Simulation summary

[PBEsol] (112̄0)-oriented Mo₄GaGeC₂ surface (P6̄m2, hexagonal), 6.2 Å thin film: density of states within about 0.2 eV of the Fermi level = 0.761 states/eV per atom
[HSE06] (010)-oriented Sn₅Se₆ surface (C2/m, monoclinic), 18.4 Å thin film: density of states within about 0.2 eV of the Fermi level = 0.170 states/eV per atom
[r2SCAN] (010)-oriented Hf₂WTiO₈ surface (Cmm2, orthorhombic), 10.1 Å thin film: density of states within about 0.2 eV of the Fermi level = 0.175 states/eV per atom
[HSE06] CoNiCu₆ (P3m1, trigonal): density of states within about 0.2 eV of the Fermi level = 0.255 states/eV per atom, spin polarisation near the Fermi level = -6.18 %, largest spin moment on one atom = 2.113 μB
[r2SCAN] Y₂Sc₂CSb₂ (I4/mmm, tetragonal): density of states within about 0.2 eV of the Fermi level = 0.904 states/eV per atom
[PBEsol] (110)-oriented V₂Mo surface (I4/mmm, tetragonal), 12.8 Å thin film: density of states within about 0.2 eV of the Fermi level = 1.166 states/eV per atom
[PBEsol] Sc₄PdIn₃, (110) surface slab, with a thickness of about 9 Å, orientation given in the ordered crystal's own axes: density of states within about 0.2 eV of the Fermi level = 0.861 states/eV per atom
[BEEF-vdW] (100)-oriented LuAu₃ surface (Pmmn, orthorhombic), 7.4 Å thin film (remark: doubtful): density of states within about 0.2 eV of the Fermi level = 0.377 states/eV per atom
[r2SCAN] (100)-oriented Ti₃MoIr₂ surface (Cmmm, orthorhombic), 8.7 Å thin film: density of states within about 0.2 eV of the Fermi level = 0.657 states/eV per atom
[rMS-RPBEl] NbTi₂SiC₄ (P3m1, trigonal): density of states within about 0.2 eV of the Fermi level = 0.454 states/eV per atom
[HISS] BaMgGa₃ (I4̄m2, tetragonal): density of states within about 0.2 eV of the Fermi level = 0.288 states/eV per atom
[r2SCAN] Nb5SiAs2 (I4/mcm), (100) surface, 10.0 Å film: density of states within about 0.2 eV of the Fermi level = 0.596 states/eV per atom
[PBEsol] (0001)-oriented Ag₄CuS₂ surface (R3̄m, rhombohedral), 14.2 Å thin film (remark: doubtful: the average over energy may be far from the value at the Fermi level itself, and can even change the other way): density of states within about 0.2 eV of the Fermi level = 0.364 states/eV per atom
[PBEsol] TaCoNi₂, (100) surface slab, thickness ≈ 7 Å, Mn substituted for the outermost Co: density of states within about 0.2 eV of the Fermi level = 0.876 states/eV per atom, spin polarisation near the Fermi level = -0.07 %, largest spin moment on one atom = 3.522 μB
[r2SCAN] (100)-oriented LaNi₂BiSb surface (P4/nmm, tetragonal), 9.1 Å thin film: density of states within about 0.2 eV of the Fermi level = 0.618 states/eV per atom
[vdW-DF-C09] (100)-oriented LaIrAuGa₂ surface (P4/nmm, tetragonal), 8.6 Å thin film: density of states within about 0.2 eV of the Fermi level = 0.564 states/eV per atom